Simulation summary

According to hybrid DFT (HSE06), near-interface Al_Zn plus H in an a-Al2O3/a-InGaZn4O7 stack (distance from interface 1 into the amorphous InGaZn4O7: 2.3 Å) (remark: one site in one model; not checked against measurements) has a binding energy Eb referenced to an isolated H atom, positive for a bound state, for the Fermi level at the valence band maximum of amorphous InGaZn4O7 of 4.99 eV, a binding energy of H relative to a free H atom (positive if bound), Fermi level at midgap of amorphous InGaZn4O7 of 3.75 eV and a dissociation energy for release of a free H atom, EF = E_CBM of a-InGaZn4O7 of 2.52 eV.

According to hybrid DFT (HSE06), N on O's site with added H near the interface of amorphous Al2O3 on amorphous InGaZnO4 (2.5 Å into the amorphous InGaZnO4 from interface 1) (remark: one site in one model; a nearby site is lower; a lower state of another sort isn't counted; includes a wider rearrangement of the stack; the passivant doesn't stay bonded at the defect; its depth differs with its charge; not checked against measurements) has a dissociation energy for release of a free H atom, defect charge q = +2 in both initial and final states of 3.53 eV.

At the hybrid DFT (HSE06) level, oxygen vacancy with incorporated hydrogen near the interface between amorphous SiO2 and the amorphous InGaZnO4 beneath it (distance from interface 1 into the amorphous SiO2: 5.6 Å) (remark: one site in one model; the passivant doesn't stay bonded at the defect; an unsure charge correction; its depth differs with its charge; not checked against measurements) shows a binding energy Eb referenced to an isolated H atom, positive for a bound state, for the Fermi level at the valence band maximum of amorphous InGaZnO4 of 5.39 eV and a binding energy of H relative to a free H atom (positive if bound), Fermi level at midgap of amorphous InGaZnO4 of 4.08 eV.

At the HISS level, O on As's site with added H near the interface of Al2O3 on As-terminated In0.5Ga0.5As(001) (depth 4.4 Å in the In0.5Ga0.5As, upper As-terminated (001) face against Al2O3, interface 1) (remark: one site in one model; not checked against measurements) shows a dissociation energy for release of a free H atom, defect charge q = +1 in both initial and final states of 2.62 eV, a dissociation energy for release of a free H atom, defect charge q = 0 in both initial and final states of 3.00 eV and an energy gain on capture of a neutral H atom from vacuum (Fermi level at the centre of the In0.5Ga0.5As gap, positive if exothermic) of 2.63 eV.

At the hybrid DFT (HSE06) level, an O dangling bond (backed by one Si) with added H near the interface of SiO2 on the polar faces of 4H-SiC (3.3 Å into the amorphous SiO2 from interface 1, the Si face (0001) of 4H-SiC against SiO2) (remark: one site in one model; a lower structure may be missing; this method missed its lab check) shows a dissociation energy for release of a free H atom, defect charge q = 0 in both initial and final states of 5.54 eV, a binding energy relative to an isolated H atom (positive if bound) with the Fermi level at the 4H-SiC valence band maximum of 5.54 eV, a H binding energy Eb (free-atom reference, positive if bound, EF at 4H-SiC midgap) of 5.06 eV and a hydrogen binding energy referenced to the isolated atom in the n-type limit (Fermi energy at the CBM of 4H-SiC, positive if favorable) of 3.49 eV.

According to hybrid DFT (HSE06), an N dangling bond (backed by two Al and one Ga) with added H near the interface of SiO2 on the polar faces of Al0.25Ga0.75N (distance from interface 2 1.0 Å, within Al0.25Ga0.75N, (000-1) N-face in contact with SiO2) (remark: one site in one model; a lower structure may be missing; not checked against measurements) has a dissociation energy for release of a free H atom, defect charge q = 0 in both initial and final states of 4.82 eV, an E_bind(H) (relative to the isolated atom, εF at the VBM of Al0.25Ga0.75N, positive if exothermic) of 4.82 eV, an energy gain on capture of a neutral H atom from vacuum (Fermi level at the centre of the Al0.25Ga0.75N gap, positive if exothermic) of 4.75 eV and a H removal energy referenced to the free atom at EF = Ev + Eg of Al0.25Ga0.75N (positive if bound) of 2.89 eV.

According to HISS, an N dangling bond (backed by three Si) with added H near the interface of Si3N4 on Si(111) (distance from interface 1 into the amorphous Si3N4: 5.1 Å) (remark: one site in one model; a lower structure may be missing; not checked against measurements) has a hydrogen binding energy referenced to the free atom for a Fermi level at the silicon valence band edge (positive when bound) of 3.68 eV, an energy gained on binding a free hydrogen atom when the Fermi level lies at silicon mid-gap of 2.97 eV and a binding energy Eb with respect to a free H atom (EF at the Si CBM, Eb > 0 if bound) of 2.27 eV.

At the DFT (r2SCAN) level, a trivalent germanium center (three Ge-Ge back bonds) plus added hydrogen near the (001) Ge/HfO2 boundary (0.4 Å beneath the top (001) surface of Ge in contact with HfO2, interface 1) (remark: one site in one model; a lower structure may be missing; not checked against measurements) shows a dissociation energy for release of a free H atom, defect charge q = 0 in both initial and final states of 2.82 eV, a hydrogen binding energy referenced to the free atom for a Fermi level at the germanium valence band edge (positive when bound) of 2.74 eV, an energy gained on binding a free hydrogen atom when the Fermi level lies at germanium mid-gap of 2.61 eV and a binding energy Eb with respect to a free H atom (EF at the Ge CBM, Eb > 0 if bound) of 2.48 eV.

According to DFT (r2SCAN), near-interface Si_Ga plus H in an a-HfO2/a-InGa3Zn2O8 stack (distance from interface 1 into the amorphous InGa3Zn2O8: 3.0 Å) (remark: one site in one model; not checked against measurements) has a binding energy Eb referenced to an isolated H atom, positive for a bound state, for the Fermi level at the valence band maximum of amorphous InGa3Zn2O8 of 4.94 eV, a binding energy of H relative to a free H atom (positive if bound), Fermi level at midgap of amorphous InGa3Zn2O8 of 4.08 eV and a dissociation energy for release of a free H atom, EF = E_CBM of a-InGa3Zn2O8 of 3.23 eV.

According to DFT (r2SCAN), the B_Si–H complex near the Si(001)/SiO2 interface (z = 3.7 Å into Si, with z = 0 at interface 1) (remark: one site in one model; not checked against measurements) has a hydrogen binding energy referenced to the free atom for a Fermi level at the silicon valence band edge (positive when bound) of 2.26 eV, an energy gained on binding a free hydrogen atom when the Fermi level lies at silicon mid-gap of 1.88 eV and a binding energy Eb with respect to a free H atom (EF at the Si CBM, Eb > 0 if bound) of 1.50 eV.

According to HISS, a regular Si-Si bond with added H near the interface of Si4O5N2 on Si(001) (1.0 Å into the Si from interface 1) (remark: one site in one model; the passivant doesn't stay bonded at the defect; not checked against measurements) has a hydrogen binding energy referenced to the free atom for a Fermi level at the silicon valence band edge (positive when bound) of 2.68 eV and an energy gained on binding a free hydrogen atom when the Fermi level lies at silicon mid-gap of 1.98 eV.

According to hybrid DFT (HSE06), Al on Zn's site with added H near the interface of amorphous HfO2 on amorphous InGaZn4O7 (2.3 Å into the amorphous InGaZn4O7 from interface 1) (remark: one site in one model; not checked against measurements) has a binding energy Eb referenced to an isolated H atom, positive for a bound state, for the Fermi level at the valence band maximum of amorphous InGaZn4O7 of 5.02 eV, a binding energy of H relative to a free H atom (positive if bound), Fermi level at midgap of amorphous InGaZn4O7 of 3.78 eV and a dissociation energy for release of a free H atom, EF = E_CBM of a-InGaZn4O7 of 2.54 eV.

According to HISS, an O vacancy with added H near the interface of amorphous Al2O3 on amorphous InGa3Zn2O8 (0.4 Å into the amorphous Al2O3 from interface 2) (remark: one site in one model; includes a wider rearrangement of the stack; a lower structure may be missing; not checked against measurements) has a dissociation energy for release of a free H atom, EF = E_CBM of a-InGa3Zn2O8 of 2.75 eV.

According to DFT (r2SCAN), oxygen vacancy with incorporated hydrogen near the interface between amorphous HfO2 and the amorphous InGaZnO4 beneath it (distance from interface 1 into the amorphous InGaZnO4: 1.0 Å) (remark: one site in one model; includes a wider rearrangement of the stack; a lower structure may be missing; the passivant doesn't stay bonded at the defect; not checked against measurements) has a dissociation energy for release of a free H atom, defect charge q = +2 in both initial and final states of 1.54 eV, a binding energy Eb referenced to an isolated H atom, positive for a bound state, for the Fermi level at the valence band maximum of amorphous InGaZnO4 of 4.88 eV, a binding energy of H relative to a free H atom (positive if bound), Fermi level at midgap of amorphous InGaZnO4 of 4.13 eV and a dissociation energy for release of a free H atom, EF = E_CBM of a-InGaZnO4 of 3.37 eV.

At the HISS level, oxygen vacancy with incorporated hydrogen near the interface between amorphous Al2O3 and the amorphous SiO2 beneath it (distance from interface 1 into the amorphous Al2O3: 0.6 Å) (remark: one site in one model; includes a wider rearrangement of the stack; not checked against measurements) shows a dissociation energy for release of a free H atom, defect charge q = +1 in both initial and final states of 5.23 eV and a dissociation energy for release of a free H atom, EF = E_CBM of a-Al2O3 of 3.35 eV.

According to DFT (r2SCAN), an O vacancy–H complex near the amorphous Al2O3/bixbyite In2O3(001) interface (distance from interface 1 into the amorphous Al2O3: 1.9 Å) (remark: one site in one model; includes a wider rearrangement of the stack; a lower structure may be missing; the passivant doesn't stay bonded at the defect; its depth differs with its charge; not checked against measurements) has a binding energy relative to an isolated H atom (positive when bound) with the Fermi level at the valence band maximum of bixbyite In2O3 of 5.33 eV, a binding energy with respect to free atomic hydrogen for a mid-gap Fermi level in bixbyite-type In2O3 (positive means favourable) of 4.49 eV and an energy released on binding a free H atom with the Fermi level at the bottom of the conduction band of bixbyite In2O3 of 3.66 eV.

According to DFT (r2SCAN), a Ge dangling bond (backed by two Si and one Ge) with added H near the interface of SiO2 on relaxed Si0.75Ge0.25(001) (z = 1.4 Å into Si0.75Ge0.25, with z = 0 at interface 1) (remark: one site in one model; a lower structure may be missing; the same calculation in HSE06 missed its lab check) has a dissociation energy for release of a free H atom, defect charge q = 0 in both initial and final states of 3.08 eV, an E_bind(H) (relative to the isolated atom, εF at the VBM of Si0.75Ge0.25, positive if exothermic) of 3.08 eV, an energy gain on capture of a neutral H atom from vacuum (Fermi level at the centre of the Si0.75Ge0.25 gap, positive if exothermic) of 3.08 eV and a H removal energy referenced to the free atom at EF = Ev + Eg of Si0.75Ge0.25 (positive if bound) of 2.95 eV.

According to HISS, oxygen vacancy with incorporated hydrogen near the interface between amorphous HfO2 and the amorphous In2O3 beneath it (distance from interface 1 into the amorphous HfO2: 1.0 Å) (remark: one site in one model; a lower structure may be missing; the passivant doesn't stay bonded at the defect; a nearby site is lower; a lower state of another sort isn't counted; its depth differs with its charge; not checked against measurements) has a binding energy Eb referenced to an isolated H atom, positive for a bound state, for the Fermi level at the valence band maximum of amorphous In2O3 of 6.00 eV, a binding energy of H relative to a free H atom (positive if bound), Fermi level at midgap of amorphous In2O3 of 4.52 eV and a dissociation energy for release of a free H atom, EF = E_CBM of a-In2O3 of 3.04 eV.

At the DFT (r2SCAN) level, indium vacancy with incorporated hydrogen near the interface between amorphous HfO2 and the amorphous In3GaZn2O8 beneath it (distance from interface 1 into the amorphous In3GaZn2O8: 3.2 Å) (remark: one site in one model; includes a wider rearrangement of the stack; not checked against measurements) shows a dissociation energy for release of a free H atom, defect charge q = +1 in both initial and final states of 4.25 eV, a dissociation energy for release of a free H atom, defect charge q = 0 in both initial and final states of 4.71 eV and a binding energy Eb referenced to an isolated H atom, positive for a bound state, for the Fermi level at the valence band maximum of amorphous In3GaZn2O8 of 4.51 eV.

According to DFT (r2SCAN), a Si dangling bond (backed by three N) with added H near the interface of SiO2 on Si3N4 (distance from interface 1 into the amorphous Si3N4: 6.8 Å) (remark: one site in one model; a lower structure may be missing; not checked against measurements) has a binding energy Eb referenced to an isolated H atom, positive for a bound state, for the Fermi level at the valence band maximum of amorphous Si3N4 of 0.88 eV, a binding energy of H relative to a free H atom (positive if bound), Fermi level at midgap of amorphous Si3N4 of 2.65 eV and a dissociation energy for release of a free H atom, EF = E_CBM of a-Si3N4 of 2.93 eV.

At the HISS level, a Si dangling bond (backed by two Si and one Ge) with added H near the interface of HfO2/SiO2 on Si0.75Ge0.25(001) strained to Si (0.5 Å into the Si0.75Ge0.25 from interface 1, the upper (001) face of Si0.75Ge0.25 against SiO2) (remark: one site in one model; a lower structure may be missing; the same calculation in HSE06 missed its lab check) shows a dissociation energy for release of a free H atom, defect charge q = 0 in both initial and final states of 3.52 eV, an E_bind(H) (relative to the isolated atom, εF at the VBM of Si0.75Ge0.25, positive if exothermic) of 3.52 eV, an energy gain on capture of a neutral H atom from vacuum (Fermi level at the centre of the Si0.75Ge0.25 gap, positive if exothermic) of 3.52 eV and a H removal energy referenced to the free atom at EF = Ev + Eg of Si0.75Ge0.25 (positive if bound) of 3.24 eV.